LaIn2HgSi in I4mm / BLYP (remark: doubtful: it relaxed to a cell whose proportions differ from the given one's by over 8%) / D(E) averaged from about 0.2 eV below to about 0.2 eV above EF 0.513 states/eV per atom
Na2HgSiTe4 in I-42m / PBEsol / enthalpy of formation -0.34 eV atom⁻¹
NaLi2AcP2 in P-3m1, -4.5% biaxial strain in the (0001) plane / r²SCAN / lowest ω_opt(Γ) (< 0 if imaginary) 108.0 cm^-1 / average ε∞ 8.891 / mean long-wavelength refractive index 2.982
BaAg2GeSSe3 in P1, -2% uniaxial strain along [100] / r²SCAN / computed lowest direct band-gap energy E_dir 0.685 eV
Y2C in P-3m1 / PBEsol / ab-plane ρ × λ 13.57 10⁻¹⁶ Ω m² / out-of-plane (c-axis) ρλ product 28.08 10⁻¹⁶ Ω m²
SnZnSe2 in R3m, at 1 GPa / r²SCAN+rVV10 / cell parameter a 3.941 Å / cell parameter along the c axis 23.40 Å / ρ 5.414 g/cm³ / average distance from each atom to its closest neighbor 2.537 Å
TiAuIn in F-43m / mBJ / reciprocal of the direction-averaged inverse hole effective mass 1.024 m₀
NiIr2 in P-3m1, fixed RuIr2 cell / HSE06 / D(E) averaged from about 0.2 eV below to about 0.2 eV above EF 0.531 states/eV per atom / spin polarisation near the Fermi level 5.59 % / maximum site-projected spin moment 1.307 μB
Ag8Al in I4/mmm, biaxial ε∥ = -1.5%, (110) plane / PBEsol (remark: without LO-TO splitting) / highest phonon wavenumber at q = 0 (without LO–TO splitting) 210 cm^-1
P2Te3 in C2/m / rSCAN / computed electronic band gap 0.00 eV
BeHgGeSe4 in I-4 / HISS / lowest ω_opt(Γ) (< 0 if imaginary) 56.13 cm^-1
BSeCl in Amm2, +2% uniaxial strain parallel to [010] / LDA / energy relative to the unstrained structure 0.350 meV per atom / stress along the uniaxial loading direction (positive for tension) 0.295 GPa
TiPd4 in I4/m, on the lattice of TiCu4 / r²SCAN / D(E) averaged from about 0.2 eV below to about 0.2 eV above EF 0.816 states/eV per atom / isotropically averaged Drude plasma energy 3.135 eV / in-plane Drude plasma frequency 3.105 eV / Drude plasma energy ħω_p along the c axis 3.195 eV / orientationally averaged ρλ figure of merit 13.04 10⁻¹⁶ Ω m² / ab-plane ρ × λ 14.17 10⁻¹⁶ Ω m²
YPdZnGe2 in I-4m2 / r²SCAN / ab-plane electron-phonon resistivity at 300 K 18.53 μΩ-cm / phonon-induced electrical resistivity in the c direction at 300 K 23.15 μΩ-cm / electron-phonon mass enhancement parameter λ 0.312 / electron mean free path at 300 K 11.63 nm
Mg2Sc2Cu in I4/mmm / LDA (remark: without LO-TO splitting) / highest phonon wavenumber at q = 0 (without LO–TO splitting) 272 cm^-1
Ba2AlTaO6 in Fm-3m / PBEsol / bulk modulus K 176 GPa